HSE06 hybrid DFT gives a Lu–S defect pair (Lu(Hf)–S(O)) in monoclinic hafnium(IV) oxide (P21/c) (charge 0, spin 1/2, on the O site with 3 Hf at a mean 2.08 Å, about C1 symmetry, nucleus: O with 3 Hf at 2.08 to 2.15 Å, 2.57 Å from the atom with the most spin) (remark: this charge is never the stable one) an isotropic hyperfine interaction with the oxygen-17 nucleus of -7.13 MHz, a ¹⁷O anisotropic HFCC A_aniso (A∥ = A_iso + 2A_aniso) of -4.99 MHz, an oxygen-17 quadrupole coupling constant (QCC) of -1.39 MHz, an asymmetry of the EFG tensor of 0.89, a Voronoi spin population of the atom of 0.029 electrons and a s-projected spin magnetization within the atom's PAW sphere of 0.001 electrons.
r2SCAN on HSE06 geometries predicts that a C–La defect pair (C(O)–La(Al)) in sapphire (aluminum(III) oxide) (charge -1, spin 1/2, about C1 symmetry, nucleus: O with 4 Al at 1.84 to 2.04 Å, 2.68 Å from the atom with the most spin) (remark: in a test radical the isotropic part was over 25% off the all-electron value) has an isotropic hyperfine interaction with the oxygen-17 nucleus of -24.7 MHz and a ¹⁷O anisotropic HFCC A_aniso (A∥ = A_iso + 2A_aniso) of -6.34 MHz.